First-principles data

We ran r2SCAN+rVV10 on the reaction Si3H8(g) + H* → SiH3* + Si2H6(g) (exchange with a surface group; the two bonds swap partners) at a surface Sn atom next to Ge on Ge(001) surface with a 2×1 surface unit cell and H termination (2.56 nm² cell) and found that its TS distance between the Si and Sn atoms that become bonded is 3.37 Å, its TS distance between the Si and H atoms that become bonded is 1.73 Å, its TS bond length of the Si–Si bond that is cleaved is 2.82 Å, its d(Sn–H) at the TS (bond cleaved) is 2.58 Å and its ν_i(TS), lower bound is 438 cm^-1.